First-principles data

[transition-state theory on ωB97M-V//r2SCAN+rVV10] a-SiO2 (4.1 OH/nm²), tetrakis(dimethylamido)hafnium adsorbed on a full inhibitor layer of trimethoxy(propyl)silane (bound by Si(nPr)(OMe)3 + H* → SiC5H13O2* + CH4O; 2.8 per nm²), 1.45 nm² slab cell, gas phase at 10 Pa (remark: not checked against measurements; one patch of a glass that a learned potential made; the slab has a lower form; with estimated vibrations): log10 of the equilibrium fractional coverage by the intact molecule, ignoring reactions (250 °C) = -8.7